DFT results

[DFT-LDA] TaRh2Zn [#139], Pt atom occupying a Rh lattice site, 1 in 16: density of electronic states g(E) within roughly 0.4 eV on either side of the Fermi level = 0.352 states/eV per atom